| crystal | symmetry | case | functional | formation energy E_f [eV] |
|---|---|---|---|---|
| pyrophanite (TiMnO3) | #148 | neutral missing Mn atom, Mn-rich growth conditions | r²SCAN+U | 4.41 |
| tetragonal Ru2ZnO6 | #136 | neutral missing O atom, O-rich growth conditions | r2SCAN | 2.54 |
| orthorhombic Cd2MgS3 | #36 | neutral missing Cd atom, Cd-rich growth conditions | r2SCAN | 4.67 |
| tetragonal Nb3Sr2RbO10 | #127 | neutral missing O atom, O-rich growth conditions | r2SCAN | 4.39 |
| trigonal Bi4YTe7 | #164 | neutral missing Bi atom, Bi-rich growth conditions | r²SCAN+rVV10 | -1.65 |
| cubic Cd6SiTe8 | #216 | neutral missing Cd atom, Cd-rich growth conditions | r²SCAN+rVV10 | 1.24 |
| tetragonal NiLaBN | #129 | neutral missing N atom, N-rich growth conditions | r2SCAN | 3.30 |
| Ba2Pd2Ge | Fdd2 | neutral Ba vacancy, Ba-rich | r²SCAN+rVV10 | 1.87 |
| tetragonal AlSr2O4 | #139 | neutral missing O atom, O-rich growth conditions | r2SCAN | -0.09 |
| trigonal ZnMgO2 | #156 | neutral missing O atom, O-rich growth conditions | HSE06 | 4.50 |
| orthorhombic AgMgSr | #62 | neutral missing Sr atom, Sr-rich growth conditions | r2SCAN | 2.00 |
| Mn3Co4Al | I4/mmm | neutral Co vacancy, Co-rich | r2SCAN | 2.16 |
| Sr2Hf3O8 | C2/m | neutral Hf vacancy, Hf-rich | r2SCAN | 15.23 |
| orthorhombic Cr2PdO6 | #58 | neutral missing O atom, O-rich growth conditions | r2SCAN | 1.86 |
| orthorhombic RhYO3 | #62 | neutral missing O atom, O-rich growth conditions | r2SCAN | 3.92 |
| tetragonal MgAg2GeTe4 | #121 | neutral missing Te atom, Te-rich growth conditions | r²SCAN+rVV10 | 1.79 |
| ScPdZn | P-62m | neutral Pd vacancy, Pd-rich | r2SCAN | 1.77 |
| monoclinic Au3AgRb2I8 | #15 | neutral missing I atom, I-rich growth conditions | r²SCAN+rVV10 | 1.02 |
| orthorhombic Al4Au3Zr2 | #64 | neutral missing Zr atom, Zr-rich growth conditions | r2SCAN | 3.11 |
| monoclinic Ru3Ba2O8 | #12 | neutral missing O atom, O-rich growth conditions | r2SCAN | 3.34 |
| monoclinic PtMnSb6 | #12 | neutral missing Pt atom, Pt-rich growth conditions | r2SCAN | 2.30 |
| Ca3In2Ge3O12 | Ia-3d | neutral O vacancy, O-rich | r2SCAN | 4.19 |
| Ag6SiO4(SeO4) | I41/amd | neutral Ag vacancy, Ag-rich | r2SCAN | 0.74 |
| tetragonal In3Hg2Ag3Te8 | #81 | neutral missing Te atom, Te-rich growth conditions | r²SCAN+rVV10 | 1.65 |
| tetragonal InCuTe2 | #122 | neutral missing Cu atom, Cu-rich growth conditions | r2SCAN | 0.21 |
| La4AuTe3 | Pm-3m | neutral La vacancy, La-rich | r²SCAN+rVV10 | 2.31 |
| orthorhombic AlMnMgO4 | #74 | neutral missing O atom, O-rich growth conditions | r2SCAN | 4.90 |
| orthorhombic Ag3Tb2RbTe5 | #63 | neutral missing Te atom, Te-rich growth conditions | r²SCAN+rVV10 | 2.23 |
| rhombohedral MnCaO3 | #148 | neutral missing O atom, O-rich growth conditions | r2SCAN | 3.29 |
| Al2GeTe | I-42d | neutral Te vacancy, Te-rich | r²SCAN+rVV10 | 3.89 |
| hexagonal Cd3Au2K | #191 | neutral missing K atom, K-rich growth conditions | r2SCAN | 1.62 |
| hexagonal AgCu2Y6 | #189 | neutral missing Cu atom, Cu-rich growth conditions | r²SCAN+rVV10 | 0.73 |